Task: estimate the LAK on r2SCAN geometries result for an H atom (of a hydroxyl; nearest O at 0.975 and 2.35 Å; its O has Zn at 1.97 Å (which has 4 O), In at 2.12 Å (4 O), In at 2.49 Å (6 O)) at interstitial H (charge +1; as a hydroxyl; nearest metals Zn at 2.4 Å, In at 2.6 Å, In at 2.9 Å, In at 3.1 Å and Ga at 3.2 Å) in amorphous InGaZnO4 of low density (5.24 g/cm³) (remark: such values missed their lab check, which had only other elements; a learned potential made the glass).
Answer: ²H QCC (C_Q) 0.272 MHz and electric field gradient asymmetry parameter 0.03